{"formula": "rutile TiO2 with 1 Ti replaced by B and 1 by Ta in a supercell of 8 formula units", "case": "most favorable arrangement found, P1 symmetry, no external stress", "xc": "HSE06 on r2SCAN+rVV10 geometries", "remark": "not checked against measurements", "theoretical energy gap [eV]": 3.76}
{"formula": "vacancy-compensated Ca-doped HfO2 (monoclinic, P21/c) with 3.12% Ca on cation sites and 1.56% vacancies on O sites", "case": "coherent with the (001) plane of the polar phase at -2% biaxial strain, in its own most stable orientation, one SQS supercell (Hf31CaO63)", "xc": "DFT-PBEsol", "remark": "not checked against measurements", "theoretical energy gap (counting any defect levels) [eV]": 3.85}
{"formula": "Li and B co-doped wurtzite ZnO (16.7% and 16.7% of cation sites, respectively)", "case": "relaxed lattice parameters and positions (zero stress), one Zn32Li8B8O48 SQS, no configurational averaging", "xc": "DFT-HSE06", "remark": "this method missed its lab check", "theoretical energy gap (counting any defect levels) [eV]": 3.00}
{"formula": "chromium-doped tetragonal Hf0.5Zr0.5O2 (space group P42/nmc) with Cr on 12.5% of its cation sites and compensating vacancies on 3.12% of its O sites", "case": "relaxed lattice parameters and positions (zero stress), one Hf14Zr14Cr4O62 SQS, no configurational averaging", "xc": "DFT-PBEsol", "remark": "not checked against measurements; the tetragonal cell is distorted, and is tetragonal only on average", "theoretical energy gap (counting any defect levels) [eV]": 0.98}
{"formula": "wurtzite Al0.75Sc0.25N co-doped with Si on 4.17% of cation sites and C on 4.17% of anion sites", "case": "relaxed lattice parameters and positions (zero stress), one Al34Sc12Si2C2N46 SQS, no configurational averaging", "xc": "DFT-HSE06", "remark": "this method missed its lab check", "theoretical energy gap (counting any defect levels) [eV]": 4.17}
{"formula": "(001)-stacked superlattice of perovskite-structured SrTiO3 and SrSnO3", "case": "stacking: 1/1 cation planes, applied stress: none, space group: P1", "xc": "DD-PBE0 on r2SCAN+rVV10 geometries", "remark": "not checked against measurements; its symmetry isn't settled", "theoretical energy gap [eV]": 4.03}
{"formula": "bilayer of WSSe (S-W-Se from the bottom) on MoSSe (S-Mo-Se from the bottom) in AbA BcB stacking", "case": "stacking notation starts at the bottom, capitals mark anions, common in-plane lattice imposed on the layers", "xc": "rev-vdW-DF2 with spin-orbit coupling", "remark": "not checked against measurements", "theoretical energy gap [eV]": 1.03}
{"formula": "Ruddlesden-Popper phase Ba3Zr2O7", "case": "(001) film at +2% biaxial strain, space group Cmcm", "xc": "DD-PBE0 on r2SCAN+rVV10 geometries", "remark": "not checked against measurements", "theoretical energy gap [eV]": 4.97}
{"formula": "rutile TiO2 with 1 La for Ti and 1 interstitial H in 8 formula units", "case": "lowest arrangement found, stress-free, space group P1", "xc": "DD-PBE0 on r2SCAN+rVV10 geometries", "remark": "not checked against measurements; the rutile cell is partly reconstructed", "theoretical energy gap [eV]": 4.20}
{"formula": "Ruddlesden-Popper Sr5Ti4O13", "case": "(001) film at -2% biaxial strain, space group Ccce", "xc": "HSE06 on r2SCAN+rVV10 geometries", "remark": "not checked against measurements", "theoretical energy gap [eV]": 3.57}
{"formula": "an SnS-type monolayer of SnS", "case": "at -2% strain along the armchair axis with the other axis held, relaxed from a polar start", "xc": "DFT-r2SCAN", "remark": "not checked against measurements", "theoretical energy gap [eV]": 1.88}
{"formula": "antiparallel bilayer of MoSi2N4 in AbBcBbA BaAcAaB stacking", "case": "sites labeled bottom to top, uppercase for anions and lowercase for cations", "xc": "r2SCAN+rVV10", "remark": "not checked against measurements", "theoretical energy gap [eV]": 1.86}
{"formula": "monoclinic HfO2 (P21/c) with 3.12% of its metal sites occupied by Sn and 3.12% of its O sites empty, the vacancies being uncompensated", "case": "relaxed lattice parameters and positions (zero stress), one Hf31SnO62 SQS, no configurational averaging", "xc": "DFT (LDA)", "remark": "not checked against measurements", "theoretical energy gap (counting any defect levels) [eV]": 1.69}
{"formula": "antipolar orthorhombic Pbca HfO2 with a strontium cation fraction of 3.12% and a compensating oxygen-vacancy concentration of 1.56% of O sites", "case": "coherent with the (001) plane of the polar phase at 0% biaxial strain, in its own most stable orientation, one SQS supercell (Hf31SrO63)", "xc": "HSE06 on r2SCAN+rVV10 geometries", "remark": "not checked against measurements", "theoretical energy gap (counting any defect levels) [eV]": 5.90}
{"formula": "3-layer GaS in γ-type (AbbA BccB CaaC) stacking", "case": "sites labeled bottom to top, uppercase for anions and lowercase for cations", "xc": "r2SCAN+rVV10", "remark": "not checked against measurements", "theoretical energy gap [eV]": 2.18}
{"formula": "monolayer ZrS2 on a polar monolayer of α-In2Se3-type Ga2Se3", "case": "1×1 on 1×1 cells, the polar layer strained to fit, the polar layer's dipole away from ZrS2, which lies on its sixfold side", "xc": "rev-vdW-DF2", "remark": "not checked against measurements", "theoretical energy gap [eV]": 0.36}